When a neutral native W interstitial in monoclinic WSeTe [Pm] (24-atom simulation cell) is calculated with LDA, the theoretical HOMO-LUMO energy gap ΔEHL is 0.000 eV. When a neutral As vacancy (site 1 of 2) in Al3SbAs2 [P3m1] (24-atom cell) is calculated with PBE, the theoretical HOMO-LUMO energy gap ΔEHL is 0.000 eV. We ran PBEsol on a neutral N interstitial in Sc4InN5 [R-3m] (30-atom cell) (remark: doubtful: the moment doesn't fit the electron count, so bands are partly filled on this k-mesh) and found that its theoretical HOMO-LUMO energy gap ΔEHL is 0.000 eV. When Al incorporated on the Zn sublattice (site 3 of 3) in trigonal Zn3In2S6 [P3m1] (sublattice concentration 1/9) is calculated with HSE06, the theoretical HOMO-LUMO energy gap ΔEHL is 0.000 eV. We ran PBEsol on chalcopyrite copper gallium diselenide [I-42d] (+1.2% biaxial strain in the (001) plane) and found that its theoretical HOMO-LUMO energy gap ΔEHL is 0.040 eV. When cubic AlGa3Sb4 [P-43m] is calculated with RPBE, the theoretical HOMO-LUMO energy gap ΔEHL is 0.177 eV. When N on a lattice site in hexagonal-diamond germanium (doped with 25% nitrogen and biaxially strained by -2% in the (0001) plane) is calculated with PBE, the theoretical HOMO-LUMO energy gap ΔEHL is 0.000 eV. When S incorporated on the Se sublattice (site 2 of 3) in trigonal Ga4TeSe3 [P3m1] (sublattice concentration 1/12) is calculated with HSE06@PBE, the theoretical HOMO-LUMO energy gap ΔEHL is 1.271 eV. We ran WC on P incorporated on the Se sublattice in orthorhombic WMo3Se2Te6 [Imm2] (sublattice concentration 1/4) and found that its theoretical HOMO-LUMO energy gap ΔEHL is 0.000 eV. We ran PBE+D3 on trigonal In2PAs [P3m1] and found that its theoretical HOMO-LUMO energy gap ΔEHL is 0.000 eV. When Ti substituting for Sc in MgScSe2I [I-4m2] (1 in 5) is calculated with HSEsol, the theoretical HOMO-LUMO energy gap ΔEHL is 2.037 eV, the net spin magnetic moment per cell is 1 Bohr magnetons and the largest atomic spin magnetic moment is 0.900 Bohr magnetons. When a neutral P-on-Ga antisite defect (site 1 of 4) in monoclinic Ga4AsPSb2 [Pm] (32-atom simulation cell) is calculated with PBE, the theoretical HOMO-LUMO energy gap ΔEHL is 0.000 eV. When In substituting for Hg in HgAl2S4 [I41/amd] (1 in 4) is calculated with PBE+D3, the theoretical HOMO-LUMO energy gap ΔEHL is 0.000 eV. When a neutral In vacancy (site 2 of 4) in monoclinic In4GaAs5 [Cm] (30-atom simulation cell) is calculated with PBE (remark: doubtful: the moment doesn't fit the electron count, so bands are partly filled on this k-mesh), the theoretical HOMO-LUMO energy gap ΔEHL is 0.000 eV. We ran LDA on orthorhombic Cd3SSeTe [Imm2] and found that its theoretical HOMO-LUMO energy gap ΔEHL is 0.195 eV. We ran PBE on monoclinic In2Ga2NAs3 [Pm] and found that its theoretical HOMO-LUMO energy gap ΔEHL is 0.000 eV.